DFT results

ordered Na0.5Li0.5HSe (space group Pnn2) by r²SCAN -> calculated E_gap 3.2 eV
Cs2Na2Tl2BiSb (space group Pm) by HSEsol -> calculated E_gap 0.6 eV
(11-20)-oriented ordered InP0.5As0.5 surface (space group P-6m2), 7.7 Å film by PBEsol+D3(BJ) -> calculated E_gap 0.0 eV
CaP3 (calcium triphosphide), (110) slab, about 11 Å thick, with As for the outermost P by HSE06 -> calculated E_gap 0.0 eV
AuTlS2 (space group P4/mbm) by vdW-DF-cx (remark: doubtful: the gap is so narrow that the bands may be crossed or inverted) -> calculated E_gap 0.1 eV
(110)-oriented CoPtNi2 surface (space group P4mm), 3.7 Å film by HSE06 -> calculated E_gap 0.0 eV
SnO2 (tin dioxide) (space group Fd-3m), (001) face, 8.9 Å film by LDA -> calculated E_gap 1.1 eV [lab value: bulk SnO2 (rutile, P42/mnm): band gap = 3.5 eV]
(110)-oriented Ca2AuGa surface (space group Fm-3m), 7.6 Å film by HSE06 -> calculated E_gap 0.0 eV
Mn3Co2 (space group C2/c) by PBEsol -> calculated E_gap 0.0 eV
MgTe (magnesium telluride) (space group Pmmn), (010) face, 7.0 Å film by BLYP -> calculated E_gap 2.2 eV [lab value: bulk MgTe (phase not stated): band gap = 3.49 eV]
Rb2PdCl3I (space group Amm2) by PBEsol+DMFT -> calculated E_gap 1.5 eV
(11-20)-oriented LaTlSeTe surface (space group R3m), 8.9 Å film by HSE06 -> calculated E_gap 2.2 eV
Cd2HgTe3, (100) slab, about 14 Å thick ({11-20} on the underlying hexagonal axes), with S for the outermost Te by PBEsol+D3 -> calculated E_gap 1.1 eV
Cd5BeS3Te3 (space group Cm) by AK13 -> calculated E_gap 2.1 eV
CaSn2Te3 (space group Immm) by HSE03 -> calculated E_gap 0.8 eV
Hf2TaSe4Te2 (space group C2/m), ultrathin sheet, 1 layer by r²SCAN -> calculated E_gap 0.0 eV
Co5Pt4Ni4 (space group I4/m) by PBEsol -> calculated E_gap 0.0 eV
(11-20)-oriented Ni2CuIn2 surface (space group P3m1), 4.2 Å film by r²SCAN -> calculated E_gap 0.0 eV
Sc4Ir2Si, (0001) film, about 15 Å thick (on the ordered crystal's own axes), with Hf for the outermost Sc by r²SCAN -> calculated E_gap 0.0 eV
Li4SrBi2 (space group C2/m) by vdW-DF3-opt2 -> calculated E_gap 0.5 eV
Li3TbBi2 (space group P-3m1) by HSE06 -> calculated E_gap 0.0 eV
Rb2NiH4 (space group I4/mmm) by PBEsol -> calculated E_gap 1.3 eV
(100)-oriented MoIr4Cu3Al4 surface (space group C2), 4.1 Å film by HSE06 -> calculated E_gap 0.0 eV
ordered YMo0.5W0.5As3 (space group Pm) by LDA -> calculated E_gap 0.0 eV